[r²SCAN] amorphous Ga-Zn-O with Ga:Zn = 5:1, Zn atom (neighbours O at 1.96, 1.98, 2.01 and 2.03 Å; nearest metal Zn at 3.06 Å; 2.44 Å from the defect) at interstitial H (charge 0; as unbonded H; nearest metals Zn at 2.4 Å, Ga at 2.6 Å, Ga at 2.7 Å, Ga at 2.7 Å and Ga at 2.8 Å) (remark: a learned potential made the glass; the isotropic part lacks core polarization; this form is never the stable one in HSE06): ⁶⁷Zn Fermi contact coupling constant = -11.5 MHz, principal value of A(⁶⁷Zn) with the smallest magnitude = -11.0 MHz, principal ⁶⁷Zn HFCC (middle in magnitude) = -11.5 MHz, principal ⁶⁷Zn hyperfine coupling constant of largest magnitude = -11.9 MHz